Simulation summary

RPBE run on the fcc Al(111) / 7 atomic planes of N-terminated rock-salt TaN(111) / fcc Al(111) junction, listed from the bottom up, matched at 16:13:16 surface cells, strained by up to 0.5%, each crystal's close-packed rows turned from the last one's by 14° then 14°, the two leads aligned (remark: the same calculation in r2SCAN missed its lab check; an idealized interface; a layer is distorted or partly rebuilt; this functional has a lower form; counted to the lower form of the bare face) finished: work of adhesion of the interface between the lower Al and the TaN layer = 0.98 J/m²